[r2SCAN+rVV10] tetragonal (P42/nmc) phase of Hf0.5Zr0.5O2 doped with Er on 6.25% of cation sites, with 1.56% of the O sites vacant for charge compensation, epitaxially strained to the (111) plane of the polar phase at -2% biaxial strain, in its own lowest-energy orientation, single Hf15Zr15Er2O63 SQS (remark: the tetragonal cell is distorted, and is tetragonal only on average): V per cation = 33.44 Å³, in-plane film stress, averaged over the two in-plane directions (tensile > 0) = -2.0 GPa